First-principles data

OsTa2B2 (P4/mnc), r2SCAN-optimized geometry by PBEsol + Boltzmann transport with a constant mean free path (remark: not checked against measurements) => transverse Lorentz-force magnetoresistance Δρ/ρ (mean over three axes, B × MFP = 100 T nm) 4.2 %, transverse Lorentz-force magnetoresistance Δρ/ρ (mean over three axes, B × MFP = 1000 T nm) 86 %, orbital LMR at B × MFP = 100 T nm (mean of three axes) 2.2 %, orbital LMR at B × MFP = 1000 T nm (mean of three axes) 33 %
Ni2ZnGe (Fm-3m), r2SCAN structure by LAK + Boltzmann transport with a constant mean free path (remark: not checked against measurements) => transverse Lorentz-force magnetoresistance Δρ/ρ (mean over three axes, B × MFP = 100 T nm) 0.50 %, transverse Lorentz-force magnetoresistance Δρ/ρ (mean over three axes, B × MFP = 1000 T nm) 14 %, orbital LMR at B × MFP = 100 T nm (mean of three axes) 0.12 %, orbital LMR at B × MFP = 1000 T nm (mean of three axes) 5.4 %
B27-TiB, structure optimized with r2SCAN, axes chosen so that a > c > b by HSE06 + Boltzmann transport with a constant mean free path (remark: not checked against measurements) => transverse Lorentz-force magnetoresistance Δρ/ρ (mean over three axes, B × MFP = 100 T nm) 0.37 %, transverse Lorentz-force magnetoresistance Δρ/ρ (mean over three axes, B × MFP = 1000 T nm) 17 %, orbital LMR at B × MFP = 100 T nm (mean of three axes) 0.13 %, orbital LMR at B × MFP = 1000 T nm (mean of three axes) 5.9 %
Al13Os4 (C2/m), structure optimized with r2SCAN, axes chosen so that a > c > b by HSE06 + Boltzmann transport with a constant mean free path (remark: not checked against measurements) => transverse Lorentz-force magnetoresistance Δρ/ρ (mean over three axes, B × MFP = 100 T nm) 1.9 %, transverse Lorentz-force magnetoresistance Δρ/ρ (mean over three axes, B × MFP = 1000 T nm) 53 %, orbital LMR at B × MFP = 100 T nm (mean of three axes) 0.93 %, orbital LMR at B × MFP = 1000 T nm (mean of three axes) 21 %
Ag4Sc (I4/m), r2SCAN-optimized geometry by LAK + Boltzmann transport with a constant mean free path (remark: not checked against measurements) => transverse Lorentz-force magnetoresistance Δρ/ρ (mean over three axes, B × MFP = 100 T nm) 1.2 %, transverse Lorentz-force magnetoresistance Δρ/ρ (mean over three axes, B × MFP = 1000 T nm) 31 %, orbital LMR at B × MFP = 100 T nm (mean of three axes) 0.71 %, orbital LMR at B × MFP = 1000 T nm (mean of three axes) 16 %
SnLu3C (Pm-3m), r2SCAN-optimized geometry by r²SCAN + Boltzmann transport with a constant mean free path (remark: not checked against measurements) => transverse Lorentz-force magnetoresistance Δρ/ρ (mean over three axes, B × MFP = 100 T nm) 0.42 %, transverse Lorentz-force magnetoresistance Δρ/ρ (mean over three axes, B × MFP = 1000 T nm) 16 %, orbital LMR at B × MFP = 100 T nm (mean of three axes) 0.062 %, orbital LMR at B × MFP = 1000 T nm (mean of three axes) 2.1 %
A15 HgZr3, r2SCAN-optimized geometry by PBEsol + Boltzmann transport with a constant mean free path (remark: not checked against measurements) => transverse Lorentz-force magnetoresistance Δρ/ρ (mean over three axes, B × MFP = 100 T nm) 2.1 %, transverse Lorentz-force magnetoresistance Δρ/ρ (mean over three axes, B × MFP = 1000 T nm) 50 %, orbital LMR at B × MFP = 100 T nm (mean of three axes) 1.1 %, orbital LMR at B × MFP = 1000 T nm (mean of three axes) 26 %
Ir5Hf3B2 (P4/mbm), r2SCAN-optimized geometry by LAK + Boltzmann transport with a constant mean free path (remark: not checked against measurements) => transverse Lorentz-force magnetoresistance Δρ/ρ (mean over three axes, B × MFP = 100 T nm) 0.94 %, transverse Lorentz-force magnetoresistance Δρ/ρ (mean over three axes, B × MFP = 1000 T nm) 63 %, orbital LMR at B × MFP = 100 T nm (mean of three axes) 0.45 %, orbital LMR at B × MFP = 1000 T nm (mean of three axes) 18 %
NbNiB2 (Pnma), r2SCAN structure, axes b < a < c by PBEsol + Boltzmann transport with a constant mean free path (remark: not checked against measurements) => transverse Lorentz-force magnetoresistance Δρ/ρ (mean over three axes, B × MFP = 100 T nm) 1.8 %, transverse Lorentz-force magnetoresistance Δρ/ρ (mean over three axes, B × MFP = 1000 T nm) 46 %, orbital LMR at B × MFP = 100 T nm (mean of three axes) 0.65 %, orbital LMR at B × MFP = 1000 T nm (mean of three axes) 15 %
NiAs-type BiPt (P6_3/mmc), r2SCAN-optimized geometry by r²SCAN + SOC + Boltzmann transport with a constant mean free path (remark: not checked against measurements) => transverse Lorentz-force magnetoresistance Δρ/ρ (mean over three axes, B × MFP = 100 T nm) 0.90 %, transverse Lorentz-force magnetoresistance Δρ/ρ (mean over three axes, B × MFP = 1000 T nm) 32 %, orbital LMR at B × MFP = 100 T nm (mean of three axes) 0.35 %, orbital LMR at B × MFP = 1000 T nm (mean of three axes) 11 %
CdHf2 (I4/mmm), r2SCAN-optimized geometry by PBEsol + Boltzmann transport with a constant mean free path (remark: not checked against measurements) => transverse Lorentz-force magnetoresistance Δρ/ρ (mean over three axes, B × MFP = 100 T nm) 1.4 %, transverse Lorentz-force magnetoresistance Δρ/ρ (mean over three axes, B × MFP = 1000 T nm) 53 %, orbital LMR at B × MFP = 100 T nm (mean of three axes) 0.71 %, orbital LMR at B × MFP = 1000 T nm (mean of three axes) 16 %
Ca2LiSi3 (Pnnm), r2SCAN-relaxed structure, c < a < b by LAK + Boltzmann transport with a constant mean free path (remark: not checked against measurements) => transverse Lorentz-force magnetoresistance Δρ/ρ (mean over three axes, B × MFP = 100 T nm) 1.3 %, transverse Lorentz-force magnetoresistance Δρ/ρ (mean over three axes, B × MFP = 1000 T nm) 69 %, orbital LMR at B × MFP = 100 T nm (mean of three axes) 0.65 %, orbital LMR at B × MFP = 1000 T nm (mean of three axes) 17 %
ThCr2Si2-type Ru2BaAs2, r2SCAN-optimized geometry by PBEsol + Boltzmann transport with a constant mean free path (remark: not checked against measurements) => transverse Lorentz-force magnetoresistance Δρ/ρ (mean over three axes, B × MFP = 100 T nm) 0.43 %, transverse Lorentz-force magnetoresistance Δρ/ρ (mean over three axes, B × MFP = 1000 T nm) 23 %, orbital LMR at B × MFP = 100 T nm (mean of three axes) 0.15 %, orbital LMR at B × MFP = 1000 T nm (mean of three axes) 5.1 %
Be5Sc (P6/mmm), r2SCAN-optimized geometry by LAK + Boltzmann transport with a constant mean free path (remark: not checked against measurements) => transverse Lorentz-force magnetoresistance Δρ/ρ (mean over three axes, B × MFP = 100 T nm) 1.5 %, transverse Lorentz-force magnetoresistance Δρ/ρ (mean over three axes, B × MFP = 1000 T nm) 34 %, orbital LMR at B × MFP = 100 T nm (mean of three axes) 0.63 %, orbital LMR at B × MFP = 1000 T nm (mean of three axes) 14 %
AlNi4Zr5 (P4/m), r2SCAN-optimized geometry by HSE06 + Boltzmann transport with a constant mean free path (remark: not checked against measurements) => transverse Lorentz-force magnetoresistance Δρ/ρ (mean over three axes, B × MFP = 100 T nm) 1.3 %, transverse Lorentz-force magnetoresistance Δρ/ρ (mean over three axes, B × MFP = 1000 T nm) 34 %, orbital LMR at B × MFP = 100 T nm (mean of three axes) 0.63 %, orbital LMR at B × MFP = 1000 T nm (mean of three axes) 11 %
ZnNi4Zr (F-43m), r2SCAN-optimized geometry by r²SCAN + SOC + Boltzmann transport with a constant mean free path (remark: not checked against measurements) => transverse Lorentz-force magnetoresistance Δρ/ρ (mean over three axes, B × MFP = 100 T nm) 1.9 %, transverse Lorentz-force magnetoresistance Δρ/ρ (mean over three axes, B × MFP = 1000 T nm) 72 %, orbital LMR at B × MFP = 100 T nm (mean of three axes) 0.94 %, orbital LMR at B × MFP = 1000 T nm (mean of three axes) 21 %